The (010) surface of AgBi2O3F [P21/m] (7.1 Å film) was studied in HSEsol+SOC (remark: doubtful: it includes the strain energy of another functional's geometry), where its surface energy equals 0.27 J m-2. Within SevenNet-l3i5 (machine-learned potential), a CuPt2(001) slab [Cmcm, No. 63] (slab thickness = 9.7 Å) is found to have a surface energy of 1.44 J m-2. Within LDA, a BiMg8(100) slab [I4/mmm, No. 139] (slab thickness = 19.4 Å) (remark: doubtful: it includes the strain energy of another functional's geometry) is found to have a surface energy of 0.76 J m-2. The (100) surface of MnCoGa [I4mm] (4.4 Å film) was studied in HSE12 (remark: doubtful: it includes the strain energy of another functional's geometry), where its surface energy equals 1.63 J m-2. Within LDA, a CrSc2H6(111) slab [Fm-3m, No. 225] (slab thickness = 7.5 Å) (remark: doubtful: it includes the strain energy of another functional's geometry) is found to have a surface energy of 1.23 J m-2. Within r²SCAN+SOC, the (010) surface of Hf5C4N [Immm] (4.6 Å film) (remark: doubtful: it includes the strain energy of another functional's geometry) is found to have a surface energy of 1.99 J m-2. a BiSrBS4(001) slab [C2/m, No. 12] (slab thickness = 14.6 Å) was studied in HSE12 (remark: doubtful: it includes the strain energy of another functional's geometry), where its surface energy equals 0.05 J m-2. an ordered W0.5Mo0.5(111) slab [Fd-3m, No. 227] (slab thickness = 10.9 Å) was studied in r²SCAN, where its surface energy equals 3.64 J m-2. a Sn2BaGe2(100) slab [I4/mmm, No. 139] (slab thickness = 9.8 Å) was studied in LDA (remark: doubtful: it includes the strain energy of another functional's geometry), where its surface energy equals 0.48 J m-2. Within r²SCAN, an InZn3Ca4(100) slab [I4/mmm, No. 139] (slab thickness = 13.0 Å) is found to have a surface energy of 0.75 J m-2. a BaSiSe3(001) slab [C2/m, No. 12] (slab thickness = 10.7 Å) was studied in PET-OMAD-S (machine-learned potential), where its surface energy equals 0.11 J m-2. Within PET-OMat-S (machine-learned potential), an Au2Nb(11-20) slab [P6/mmm, No. 191] (slab thickness = 4.6 Å) is found to have a surface energy of 1.23 J m-2. Within r²SCAN+D3(BJ)-ATM, a Zn2CdMgSe4(010) slab [Cm, No. 8] (slab thickness = 8.2 Å) (remark: doubtful: it includes the strain energy of another functional's geometry) is found to have a surface energy of 0.51 J m-2. Within rev-vdW-DF2, a BiAlS2(11-20) slab [R-3m, No. 166] (slab thickness = 8.7 Å) (remark: doubtful: it includes the strain energy of another functional's geometry) is found to have a surface energy of 0.68 J m-2. an Al2ZnCu3(001) slab [Imma, No. 74] (slab thickness = 18.8 Å) was studied in vdW-DF2 (remark: doubtful: it includes the strain energy of another functional's geometry), where its surface energy equals 0.29 J m-2. Within HSE06, an AlIn2As2Sb(100) slab [I-4m2, No. 119] (slab thickness = 4.3 Å) is found to have a surface energy of 0.44 J m-2. a Li2O(001) slab [P4_2/mnm, No. 136] (slab thickness = 4.6 Å) was studied in optB88-vdW (remark: doubtful: it includes the strain energy of another functional's geometry), where its surface energy equals 1.44 J m-2. Within PBEsol, a Cu4ScP2(11-20) slab [R-3m, No. 166] (slab thickness = 7.8 Å) is found to have a surface energy of 1.30 J m-2. Within PBEsol, the (010) surface of Sc4NS [C2/m] (8.4 Å film) is found to have a surface energy of 1.59 J m-2. The (11-20) surface of K3Cl2I [P-3m1] (9.2 Å film) was studied in LDA (remark: doubtful: it includes the strain energy of another functional's geometry), where its surface energy equals 0.28 J m-2. Within HSE06, an Ir(311) slab (slab thickness = 6.9 Å) (remark: doubtful: it includes the strain energy of another functional's geometry) is found to have a surface energy of 3.25 J m-2. Within r²SCAN, an Al5PdCo4(110) slab [P4/mmm, No. 123] (slab thickness = 6.0 Å) (remark: doubtful) is found to have a surface energy of 2.11 J m-2. Within HSE06, a BiCaBaBr(10-11) slab [R-3m, No. 166] (slab thickness = 9.0 Å) is found to have a surface energy of 0.42 J m-2. Within r²SCAN, the (110) surface of MgRuIrGe [F-43m] (6.4 Å film) is found to have a surface energy of 1.77 J m-2.